First-principles data

Task: estimate the r²SCAN result for MnFeCoGe2 (Pmma).
Answer: magnetic moment 1.40 μB/atom

Task: estimate the r²SCAN result for LiMnGaAs2 (P-4m2).
Answer: magnetic moment 0.00 μB/atom

Task: estimate the r²SCAN result for Eu2SiN3H (Immm).
Answer: magnetic moment 1.71 μB/atom

Task: estimate the PBE result for MoNiP (Pnma).
Answer: magnetic moment 0.00 μB/atom

Task: estimate the r²SCAN result for LiTi2IrSn2 (I-42d).
Answer: magnetic moment 0.00 μB/atom

Q: What does HSE06+D3 give for LiCdCl3 (R-3m)?
A: The magnetic moment is 0.00 μB/atom.

Task: estimate the r²SCAN result for CaEuAs2 (P6_3/mmc).
Answer: magnetic moment 0.00 μB/atom

Task: estimate the r²SCAN result for ScHf2Nb2N4 (R-3m).
Answer: magnetic moment 0.00 μB/atom

Q: What does r²SCAN give for AuO (P2_1/c)?
A: The magnetic moment is 0.00 μB/atom.

Task: estimate the HSE06 result for BiCu2In3Te4 (I-4m2).
Answer: magnetic moment 0.00 μB/atom

Q: What does PBE give for Re2O3 (rhenium(III) oxide) (R-3c)?
A: The magnetic moment is 0.00 μB/atom.

Task: estimate the r²SCAN result for Li3MnFe4O8 (P1).
Answer: magnetic moment 0.25 μB/atom

Q: What does r²SCAN give for Pb2B5O9I (Pnn2)?
A: The magnetic moment is 0.00 μB/atom.

Task: estimate the r2SCAN+U result for spinel Mn2FeO4 (I4_1/amd).
Answer: magnetic moment 0.57 μB/atom
As measured, Mn2FeO4 (spinel) has a saturation moment per atom of 0.221 μB.

Task: estimate the r²SCAN result for ZrTaCo2H6 (Amm2).
Answer: magnetic moment 0.00 μB/atom

Task: estimate the r2SCAN+rVV10 result for Lu2SnTe4 (C2/c).
Answer: magnetic moment 0.00 μB/atom

Q: What does r²SCAN give for LuPdGa (P-62m)?
A: The magnetic moment is 0.00 μB/atom.

Q: What does HSE06 give for ScSbO4 (I-4m2)?
A: The magnetic moment is 0.00 μB/atom.

Q: What does r2SCAN+rVV10 give for cubic perovskite rubidium lead fluoride (Pm-3m)?
A: The magnetic moment is 0.00 μB/atom.

Q: What does HSE06+D3 give for Hf2SeS5 (Pm)?
A: The magnetic moment is 0.00 μB/atom.

Task: estimate the r2SCAN+U+rVV10 result for gamma-manganese oxyhydroxide (P2_1/c).
Answer: magnetic moment 0.00 μB/atom

Task: estimate the r²SCAN result for Ca2BC2N2(CN) (R3m).
Answer: magnetic moment 0.00 μB/atom

Q: What does r²SCAN give for TmMgAg2Zn2 (C222_1) (remark: 4f moments left out)?
A: The magnetic moment is 0.00 μB/atom.

Q: What does r²SCAN give for Ca3N2 (calcium nitride) (P-3m1)?
A: The magnetic moment is 0.00 μB/atom.